r2SCAN+rVV10 run on amorphous SnO₂ network, one Ne atom, at one cell's bottleneck, in a ring of 6 Sn and 6 O atoms, centred 1.53 Å from the nearest atom of the undisturbed glass, closest contact Ne to O 2.14 Å, at the transition state (remark: a learned potential made the glass; bonds of the glass change) finished: Bader charge on Ne = -0.05 e, maximum displacement d_max of any glass atom = 0.85 Å, strain energy of the glass network = 1.37 eV
r2SCAN+rVV10 run on amorphous InGaZnO₄ network, one Ne atom, at one cell's lowest site, centred 2.09 Å from the nearest atom of the undisturbed glass, closest contact Ne to O 2.42 Å, at rest (remark: a learned potential made the glass) finished: Bader charge on Ne = -0.05 e, maximum displacement d_max of any glass atom = 0.34 Å, strain energy of the glass network = 0.20 eV